Indium-site magnesium (Mg_In) in InAlP2 in #115 was studied in r²SCAN, where its nearest-neighbour distance dNN of Mg (neighbour: P), charge 0 equals 2.49 Å, its Mg displacement from the ideal lattice site, charge state 0 equals 0.04 Å, its nearest-neighbour distance dNN of Mg (neighbour: P), charge -1 equals 2.51 Å and its Mg displacement from the ideal lattice site, charge state -1 equals 0.01 Å.